Computed values

Q: What does DFT (LDA) give for Al2InBSb4 (R3m) (remark: doubtful)?
A: The density of states within about 0.4 eV of the Fermi level is 0.085 states/eV per atom.

Q: What does DFT-r2SCAN give for Ti3Cu2Al (Pmmn)?
A: The density of states within about 0.4 eV of the Fermi level is 0.534 states/eV per atom.

Q: What does r2SCAN+rVV10 give for MoTaS4 (P-6m2) (remark: doubtful)?
A: The density of states within about 0.4 eV of the Fermi level is 0.314 states/eV per atom.

Q: What does PBE+rVV10L give for HfZr2N3 (I4/mmm)?
A: The density of states within about 0.4 eV of the Fermi level is 0.308 states/eV per atom.

Q: What does DFT-PBEsol give for Co6MgSi6 (P6/mmm)?
A: The density of states within about 0.4 eV of the Fermi level is 0.470 states/eV per atom.

Task: estimate the DFT-PBEsol result for the neutral Sb vacancy in Au5Sb (R32) (24-atom simulation cell) (remark: doubtful).
Answer: density of states within about 0.4 eV of the Fermi level 0.323 states/eV per atom

Task: estimate the DFT-PBEsol result for Ta replacing Mo in Mo3CP2 (R32) (with 8.33% tantalum).
Answer: density of states within about 0.4 eV of the Fermi level 0.406 states/eV per atom

Task: estimate the DFT-PBE result for ZnMn2Se4 (I41/amd).
Answer: density of states within about 0.4 eV of the Fermi level 0.444 states/eV per atom, spin polarisation near the Fermi level 60.60 % and largest spin moment on one atom 3.769 μB

Q: What does DFT-PBEsol give for the (11-20) surface plane of NiAs-type CrTe (film 4.1 angstroms in thickness)?
A: The density of states within about 0.4 eV of the Fermi level is 0.657 states/eV per atom, the spin polarisation near the Fermi level is 91.11 % and the largest spin moment on one atom is 4.164 μB.

Q: What does DFT-PBE give for the neutral Si vacancy (site 2 of 2) in NbSiC2 (P3m1) (32-atom simulation cell)?
A: The density of states within about 0.4 eV of the Fermi level is 0.326 states/eV per atom.

Task: estimate the MS2 result for HfTi3N4 (Cmmm).
Answer: density of states within about 0.4 eV of the Fermi level 0.402 states/eV per atom

Task: estimate the DFT-PBE result for a neutral Ge interstitial in PbSi2Ge3 (P3m1) (24-atom cell).
Answer: density of states within about 0.4 eV of the Fermi level 0.217 states/eV per atom

Q: What does DFT-PBEsol give for an ultrathin sheet of ZnSiS3?
A: The density of states within about 0.4 eV of the Fermi level is 0.234 states/eV per atom.

Q: What does rSCAN give for Cu7Ag2Au3 (P-4m2) (remark: doubtful)?
A: The density of states within about 0.4 eV of the Fermi level is 0.231 states/eV per atom.

Q: What does DFT (LDA) give for Ga substituting for Sn in Sn2CSi (P-4m2) (1 in 16)?
A: The density of states within about 0.4 eV of the Fermi level is 0.177 states/eV per atom.

Task: estimate the DFT-r2SCAN result for Zr substituting for Hf in HfTiSi2 (P21/m) (under +3% of biaxial strain in the (100) plane (on the ordered crystal's own axes), 25% Zr).
Answer: density of states within about 0.4 eV of the Fermi level 0.369 states/eV per atom

Q: What does DFT-PBE give for WFe (Pm-3m)?
A: The density of states within about 0.4 eV of the Fermi level is 0.953 states/eV per atom, the spin polarisation near the Fermi level is 43.19 %, the largest spin moment on one atom is 1.889 μB and the energy of mixing from W and Fe in the Im-3m structure is 186.2 meV/atom.

Task: estimate the DFT (LDA) result for the neutral Se vacancy (site 2 of 2) in Sn2S2TeSe (P3m1) (36-atom simulation cell).
Answer: density of states within about 0.4 eV of the Fermi level 0.296 states/eV per atom

Q: What does DFT-r2SCAN give for Ta replacing Hf (site 1 of 2) in Sn2Hf3Ca3C2 (P-4m2) (with 16.7% tantalum)?
A: The density of states within about 0.4 eV of the Fermi level is 0.412 states/eV per atom.

Q: What does DFT-r2SCAN give for AlCuNb2 (Pmmm) (in-plane biaxial strain of +1%, (001)-oriented, i.e. {100} in the tetragonal setting)?
A: The density of states within about 0.4 eV of the Fermi level is 0.596 states/eV per atom.

Task: estimate the r2SCAN+rVV10 result for Y4Mg2GeSb3 (Amm2).
Answer: density of states within about 0.4 eV of the Fermi level 0.324 states/eV per atom

Task: estimate the RPBE result for a neutral interstitial H atom in NbTaN (P3m1) (27-atom simulation cell).
Answer: density of states within about 0.4 eV of the Fermi level 0.400 states/eV per atom

Task: estimate the RPBE result for TiSi (Cmmm).
Answer: density of states within about 0.4 eV of the Fermi level 0.636 states/eV per atom

Task: estimate the r2SCAN+D3(BJ)-ATM result for Sn substituting for Nb in Ta2NbWMo2 (Cmm2) (1 in 4).
Answer: density of states within about 0.4 eV of the Fermi level 0.650 states/eV per atom